First-principles data

r2SCAN run on amorphous phase of In-Ga-Zn-O with 2:1:2 cation stoichiometry, Zn atom (bonded to 5 O; 2.66 Å from the defect) at interstitial H (charge -1; as a hydroxyl; nearest metals Ga at 2.3 Å, In at 2.4 Å, Zn at 2.7 Å, In at 2.7 Å and Zn at 2.8 Å) (remark: not checked against measurements; a learned potential made the glass; it may ionize in a larger cell; metals trap two of the electrons, and in HSE06 such forms are almost never as stable as charge +1; without the cell's charged background, about 0.2 eV higher per unit of positive charge; with the core hole its sign may differ) finished: initial-state Zn 1s core-level shift (CLS) from the mean Zn binding energy in the defect-free film = -0.03 eV, defect-induced initial-state shift in the Zn 1s binding energy of the same atom = 0.13 eV
LAK + Boltzmann transport with a constant mean free path run on Pt₃Ga [I4/mcm], r2SCAN structure (remark: not checked against measurements; the lattice has imaginary phonons at 295 K in one or more functionals) finished: transverse Lorentz-force magnetoresistance Δρ/ρ (mean over three axes, B × MFP = 100 T nm) = 1.5 %, transverse Lorentz-force magnetoresistance Δρ/ρ (mean over three axes, B × MFP = 1000 T nm) = 33 %, orbital Δρ/ρ (B ∥ I, three-axis average, Bℓ = 100 T nm) = 0.80 %, orbital Δρ/ρ (B ∥ I, three-axis average, Bℓ = 1000 T nm) = 18 %
RPBE run on bcc Mo(110)/O (14.2 atoms/nm²)/bcc Mo(110) interface, listed from the bottom up, close-packed rows parallel (remark: the same calculation in r2SCAN missed its lab check; an idealized interface) finished: work of separation W_sep at the weakest plane = 0.85 J/m^2
r2SCAN run on near-interfacial V_O in an amorphous HfO₂/InGa₃Zn₂O₈ bilayer, both layers amorphous, 1.4 Å into the amorphous InGa3Zn2O8 from interface 1, at a site bonded to 2 Ga + 1 Hf (remark: one site in one model; includes a wider rearrangement of the stack; not converged with the cell's size; a lower structure may be missing; the same calculation in HSE06 missed its lab check) finished: Hubbard U of the defect level, U_eff, with q = +1 as the middle charge state = -1.84 eV
PBE0-D3(BJ)//ωB97X-D3(BJ) run on gaseous SbBr2⁻, triplet, anion of: antimony dibromide (remark: a ground state's spin is unsure) finished: E(singlet) − E(triplet) = 0.08 eV
PBEsol run on Si(111)–CH₃ at 100% coverage of the Si atop sites, band of the antisymmetric deformation of CH3 bonded to Si (18 modes per cell), 1.2 nm² cell (remark: not checked against measurements) finished: infrared intensity I⊥ (per cell, field perpendicular to the surface plane) = 0.2 km/mol
r2SCAN run on amorphous In-Zn oxide (In:Zn = 1:3), Zn atom (bonded to 4 O; 4.00 Å from the defect) at an O vacancy holding two H (charge 0; as two H on metals; the missing O was bonded to 2 In and 2 Zn; nearest metals Zn at 1.9 Å, Zn at 2.3 Å, In at 2.4 Å, In at 2.6 Å and Zn at 2.7 Å) (remark: not checked against measurements; a learned potential made the glass; includes a lasting rearrangement of the glass; with the core hole its sign may differ) finished: initial-state Zn 1s core-level shift (CLS) from the mean Zn binding energy in the defect-free film = 0.17 eV, defect-induced initial-state shift in the Zn 1s binding energy of the same atom = 0.08 eV
PBE0-D3(BJ) run on gaseous PbI2 finished: r(Pb-I) between the central atom and the ligand = 2.804 Å, intrinsic atomic orbital (IAO) charge of the central Pb atom = 0.52 e, net Bader charge on the Pb center = 0.89 e
r2SCAN+rVV10 run on polar Pca2₁ phase of ZrO₂ with 3.12 cat.% Zn and 3.12 cat.% W, stress-free, one quasi-random Zr30ZnWO64 cell (remark: not checked against measurements) finished: arithmetic mean of the Voigt and Reuss bulk moduli = 197 GPa, isotropic aggregate shear modulus, (GV + GR)/2 = 103 GPa
r2SCAN+rVV10 run on bare Pt(111), butylphosphonic acid adsorbed, 1.07 nm² cell (remark: its electronic state is in doubt) finished: adsorption-induced dipole moment per cell, positive if its positive end points away from the surface = 0.64 e Å, ΔWF upon adsorption = -1.09 eV, zero-point vibrational energy correction to E_ads = -0.04 eV, entropy of adsorption in the harmonic approximation at 250 °C and 1 bar = -212 J/(mol K)
r2SCAN run on amorphous Ga-Zn-O with Ga:Zn = 2:1, Zn atom (bonded to 4 O; 3.81 Å from the defect) at an O vacancy holding two H (charge 0; as two H on metals; the missing O was bonded to 3 Ga; nearest metals Ga at 1.6 Å, Ga at 2.2 Å, Ga at 3.1 Å, Zn at 3.2 Å and Ga at 3.3 Å) (remark: such values missed their lab check; a learned potential made the glass) finished: ⁶⁷Zn NQCC (C_Q) = 21.8 MHz, asymmetry ηQ of the quadrupole coupling tensor = 0.29
r2SCAN+rVV10//rev-vdW-DF2 run on surface step CH₂CHCHCH* + O* → CH₂CHCHC* + OH* on the (111) face of rhodium (remark: the same calculation in rev-vdW-DF2 missed its lab check; the slab's lower magnetic state isn't used) finished: activation energy relative to the separately adsorbed reactants = 1.32 eV
transition-state theory on r2SCAN+rVV10 run on TiN(111) terminated by a full O overlayer where the next N plane would sit, with one H per three O, MoCl5 adsorbed, 0.93 nm² cell (remark: not checked against measurements; includes a rearrangement of the surface) finished: Arrhenius activation energy of molecular desorption at 250 °C = 2.29 eV, log10 of the desorption prefactor of the molecularly adsorbed species in s⁻¹ at 250 °C = 17.8, decadic logarithm of the molecular desorption rate constant in s⁻¹ at 150 °C = -9.5, decadic logarithm of the molecular desorption rate constant in s⁻¹ at 250 °C = -4.2, decadic logarithm of the molecular desorption rate constant in s⁻¹ at 350 °C = -0.7, decadic logarithm of the molecular desorption rate constant in s⁻¹ at 450 °C = 1.8
r2SCAN run on Cl substituting for Mo at the coincidence interface of tetragonal MoSi₂(110) with Ti-terminated TiN(111), one solute atom per 0.71 nm², matched at 4:9 surface cells, rotated by 0.1°, TiN strained by 0.9% and 0.6% (remark: not checked against measurements; an idealized interface, with no sites tried inside the TiN; the conductor would break within itself first) finished: surface segregation energy from a substitutional site in bulk MoSi₂ to the TiN fracture surface (negative if favorable) = -8.68 eV
r2SCAN-D4/SMD//B3LYP-D4 with no outer waters run on aqueous conversion of [InCl3(OH)(H2O)2]⁻ (distorted octahedral, singlet) to [InCl3(OH)(H2O)]⁻ (trigonal bipyramidal, singlet), balanced by liquid water (remark: not checked against measurements) finished: standard Gibbs energy change at 25 °C = -7.1 kJ/mol
r2SCAN ΔSCF on r2SCAN+rVV10 geometries run on (2×1)-reconstructed Si₀.₅Ge₀.₅(100) with each dimer atom capped by a single H, Hf atom (in C6H18HfN3; bonded to 3 N, and to Si of the surface) of the adsorbed product of the step Si-H* + Hf(NMe2)4 → Si-Hf(NMe2)3* + HNMe2, coverage 0.82 per nm² (remark: not checked against measurements; one random arrangement of the alloy; the product may have lower forms; less sure for a transition metal in a compound) finished: change in hafnium 4f7/2 binding energy from Hf bound to 4 N in tetrakis(dimethylamino)hafnium gas = -0.18 eV, initial-state part of the Hf 4f7/2 shift (relative to Hf bonded to 4 N in gaseous Hf(NMe2)4) = 1.25 eV, final-state (screening) part of the Hf 4f7/2 shift (relative to Hf bonded to 4 N in gaseous Hf(NMe2)4) = -1.43 eV
r2SCAN+rVV10 run on adsorbate-free m-HfO₂(1̄11), etch step CH2F2(g) → CH2F (on 1 Hf and 1 O) + F (on 1 Hf) (CH2F2 breaking its C-F bond), 1.31 nm² cell (remark: not checked against measurements) finished: E_ads of the reactant prior to reaction (more negative = stronger binding) = -0.88 eV, reaction energy referenced to the separated reactants = -2.30 eV
HSE06 run on monoclinic zirconia, fluorine-on-oxygen substitution, threefold O site, charge +1 finished: dNN(F–O) = 2.49 Å, F–O stretching force constant for the nearest O atom = 3.7 eV/Å², 2nd shortest F-O interatomic distance around F = 2.56 Å, k_stretch(F–O) for the 2nd closest O atom to F = 3.4 eV/Å²
binary-encounter-Bethe (BEB) theory on Hartree-Fock orbitals with an ωB97M-V threshold run on gaseous NBr, name: nitrogen monobromide (remark: not checked against measurements; its ionization threshold is unsure) finished: total ionisation cross section σ_ion for 12 eV electrons = 0.162 Å², total ionisation cross section σ_ion for 15 eV electrons = 0.815 Å², total ionisation cross section σ_ion for 20 eV electrons = 2.05 Å², total ionisation cross section σ_ion for 30 eV electrons = 3.70 Å², total ionisation cross section σ_ion for 50 eV electrons = 5.04 Å², total ionisation cross section σ_ion for 70 eV electrons = 5.29 Å²
r2SCAN run on InGaZnO₄ in the amorphous phase, O atom (bonded to 2 Ga and 1 Zn; 3.26 Å from the defect) at an O vacancy (charge 0; the missing O was bonded to 1 In and 2 Zn; nearest metals Zn at 1.9 Å, In at 1.9 Å, Zn at 2.3 Å, Ga at 2.8 Å and Ga at 3.0 Å) (remark: not checked against measurements; a learned potential made the glass; with the core hole its sign may differ) finished: initial-state O 1s core-level shift (CLS) from the mean O binding energy in the defect-free film = 0.05 eV, defect-induced initial-state shift in the O 1s binding energy of the same atom = 0.10 eV
rev-vdW-DF2 run on C–H activation step C5H6(a) → C5H5(a) + H(a) on iridium (111) finished: C-H bond length in the transition state (breaking bond) = 1.46 Å, transition-state imaginary-mode wavenumber with immobile slab atoms, sign dropped = 732 cm⁻¹, Bader charge on the adsorbate in the transition state (net) = -0.01 e, ZPVE correction to the forward barrier height = -0.14 eV
HSE06 run on SiO₂ film on the Si(001) substrate in model 3, Si atom (bonded to 1 H at 1.46 Å and 3 O at 1.62 to 1.64 Å; bonded to the added H; 1.9 Å into the amorphous SiO2 from the interface) at a regular Si-Si bond with added H (charge 0; spin moment 1 μB; 0.5 Å into the Si from the interface) in a stack (remark: one small model of the interface; the passivant doesn't stay bonded at the defect; the named bond stays whole, and another breaks) finished: ground-state Si partial charge from intrinsic atomic orbitals = 1.59 e
PBEsol run on polar orthorhombic (Pca21) HfO2 with La on 3.12% of the cation sites, Gd on 3.12% of the cation sites and compensating vacancies on 1.56% of the O sites, stress-free, one quasi-random Hf30LaGdO63 cell, uniform polarization reversal with oxygen crossing the cation planes, through Pbcm (remark: not checked against measurements) finished: energy barrier for polarization reversal = 152.5 meV per formula unit, reaction energy of polarization switching, E_final − E_initial, without dopant rearrangement = -3.9 meV per formula unit, ½ΔP on switching, c-axis component = 66.3 μC cm⁻²
transition-state theory on r2SCAN+rVV10 run on bare tungsten(110), tetrakis(dimethylamido)hafnium adsorbed on a full inhibitor layer of 1-hexyne (bound by BuCCH → C6H9* + ½ H2; 5.4 per nm²), 1.48 nm² cell (remark: not checked against measurements; with estimated vibrations) finished: decadic logarithm of the molecular desorption rate constant in s⁻¹ at 150 °C = 12.5
transition-state theory on PBE0-D3(BJ) run on the gas-phase reaction Ru(tBu-amd)2(CO)2 + H2 → RuH(tBu-amd)(CO)2 + HtBu-amd, tBu-amd: N,N'-di-tert-butylacetamidinato (remark: not checked against measurements; oxidative addition wasn't searched) finished: log10(k′/s⁻¹), with k′ the pseudo-first-order rate constant at 100 Pa co-reactant and 200 °C = -11.3, log10(k′/s⁻¹), with k′ the pseudo-first-order rate constant at 100 Pa co-reactant and 300 °C = -8.7, log10(k′/s⁻¹), with k′ the pseudo-first-order rate constant at 100 Pa co-reactant and 400 °C = -6.8
a collision-limit estimate on ωB97M-V//PBE0-D3(BJ) run on gas-phase reaction ZrCl3(NH2) → ZrCl2(NH2) + Cl (remark: not checked against measurements) finished: common logarithm of an upper bound on the high-pressure-limit rate constant in s⁻¹ at 200 °C = -36.9, common logarithm of an upper bound on the high-pressure-limit rate constant in s⁻¹ at 300 °C = -27.7, common logarithm of an upper bound on the high-pressure-limit rate constant in s⁻¹ at 400 °C = -21.2
RPBE//rev-vdW-DF2 run on the reaction SiH3* → SiH2* + H* on Ni/Si-terminated NiSi(111) finished: reaction barrier measured from the adsorbed reactant = 0.50 eV
DD-PBE0 run on N on O's site in amorphous In-Ga-Zn oxide (In:Ga:Zn = 2:1:3), at an O site originally bonded to Ga at 1.86 Å, Zn at 1.95 Å, Ga at 1.95 Å (remark: a learned potential made the glass; not checked against measurements, and a related check on crystals missed; a single hole may be bound too weakly; one site in one model) finished: correlation energy U including structural relaxation = -0.61 eV
r2SCAN+rVV10 run on unsupported 6-cation-layer Hf₀.₅Zr₀.₅O₂ (100) slab cleaved from the antipolar Pbca phase, indexed on a 10.0 × 5.2 × 5.1 Å cell, Hf and Zr in alternate planes, with 4 H2O taken up on each face per 27 Å² cell (remark: not checked against measurements) finished: layer-resolved ECoN averaged over both slab faces, cation layer 1 from the surface = 6.8, layer-resolved ECoN averaged over both slab faces, cation layer 2 from the surface = 6.9, layer-resolved ECoN averaged over both slab faces, cation layer 3 from the surface = 6.9
HSE06 on r2SCAN geometries run on amorphous phase of In-Ga-Zn-O with 1:3:2 cation stoichiometry, Zn atom (bonded to 4 O; 2.55 Å from the defect) at interstitial H (charge +1; as a hydroxyl; nearest metals Zn at 2.4 Å, Zn at 2.5 Å, In at 2.6 Å, Ga at 2.6 Å and In at 2.7 Å) (remark: such values missed their lab check; a learned potential made the glass) finished: ⁶⁷Zn NQCC (C_Q) = -10.7 MHz
ωB97X-D3(BJ) run on gaseous SiMe(SH)⁺, doublet, cation of: methyl(sulfanyl)silicon finished: Si Hirshfeld charge = 0.62 e, q_Hirshfeld(CH₃) = 0.15 e, Hirshfeld charge of the sulfanyl group = 0.23 e, Hirshfeld Nα − Nβ for the Si atom = 0.71, Hirshfeld spin population on the methyl ligand = 0.15, Hirshfeld spin population on the sulfanyl ligand = 0.14
transition-state theory on r2SCAN+rVV10 (no better than guessing on published processes) run on bare Ru(0001) versus amorphous HfO2 with 6.7 OH per nm², initial uptake of tetrakis(dimethylamido)hafnium after the inhibitor benzaldehyde (100 Pa; a layer with a one-molecule gap in each cell wherever it stays), precursor at 10 Pa (remark: this method missed its lab check on sticking probabilities; first steps on ideal surfaces, not a film's selectivity; one patch of a glass that a learned potential made; the limits are for a further step that takes 1 s or no time; this approach missed its lab check on selectivity; uptake on Ru(0001) is rough) finished: lower estimate of log10 of the relative uptake rate, Ru(0001) vs. HfO₂, at T = 250 °C = -3.7, lower estimate of log10 of the relative uptake rate, Ru(0001) vs. HfO₂, at T = 350 °C = -6.6, orders of magnitude by which uptake on Ru(0001) is faster than on HfO₂ at 250 °C, upper limit = -1.0, orders of magnitude by which uptake on Ru(0001) is faster than on HfO₂ at 350 °C, upper limit = -2.5